| Formula | Case | Theory | Remark | Result |
|---|---|---|---|---|
| bare Mo(110) slab | S atom (bonded to H and C, and to 2 Mo of the surface) of intact adsorbed PhSH, coverage 0.89 per nm² | r2SCAN ΔSCF on r2SCAN+rVV10 geometries | its lab check passed, but had no case like this; at best metastable, as a reacted form is lower | EB(S 2p3/2) (EF = 0, calibrated to one experimental line) 164.13 eV |
| clean RuAl(110) surface | S atom (bonded to 2 O, and to 2 Ru of the surface) of intact adsorbed SO2, coverage 1.00 per nm² | RPBE ΔSCF on r2SCAN+rVV10 geometries | its lab check passed, but had no case like this | EB(S 2p3/2) (EF = 0, calibrated to one experimental line) 164.90 eV |
| silicon (100) surface in the 2×1 reconstruction with one hydrogen atom bonded to each dimer atom | S atom (in ClOS; bonded to O and Cl) of reacted SOCl2 (split into ClOS (on Si) and Cl (on Si)), coverage 0.85 per nm² | PBEsol ΔSCF on r2SCAN+rVV10 geometries | its lab check passed, but had no case like this; other products may be lower; less sure, as electrons probably drifted into a level that the hole pulls down | S 2p3/2 binding energy (referenced to the vacuum level of the adsorbate-free surface, calibrated to one measured line) 169.24 eV |
| OH-terminated amorphous HfO2 (6.7 OH nm⁻²) | S atom (bonded to H and C, and to Hf of the surface) of intact adsorbed PhSH, coverage 0.84 per nm² | PBEsol ΔSCF on r2SCAN+rVV10 geometries | its lab check passed, but had no case like this; one small patch, and a learned potential made the glass | S 2p3/2 binding energy (referenced to the vacuum level of the adsorbate-free surface, calibrated to one measured line) 168.64 eV |
| hydroxylated anatase TiO2(001), with 4.7 terminal OH per nm² | S atom (in C2H5S; bonded to C, and to Ti of the surface; accepting an H bond from O) of the adsorbed product of the step OH* + EtSH → SEt* + H2O, coverage 0.78 per nm² | HSE06 ΔSCF on r2SCAN+rVV10 geometries | its lab check passed, but had no case like this; the real surface's full reconstruction is left out; the product may have lower forms | S 2p3/2 binding energy (referenced to the vacuum level of the adsorbate-free surface, calibrated to one measured line) 167.12 eV |
| bare Ru(0001) slab | S atom (bonded to 3 Ru of the surface) of reacted COS (split into CO (on Ru) and S (on Ru)), coverage 0.99 per nm² | PBEsol ΔSCF on r2SCAN+rVV10 geometries | its lab check passed, but had no case like this; other products may be lower | EB(S 2p3/2) (EF = 0, calibrated to one experimental line) 161.68 eV |